DFT results

K4ScCr2F12 in I41, tetragonal was studied in r2SCAN+U, where its maximum magnetic moment on an individual atom equals 3.09 μB, its saturation magnetic polarisation J_s equals 0.00 T and its energy of the lowest non-ferromagnetic order relative to the ferromagnetic state equals -6.3 meV per magnetic atom.
KV2F6 in Fm-3m, cubic was studied in r2SCAN meta-GGA, where its net spin moment equals 0.56 Bohr magnetons per atom.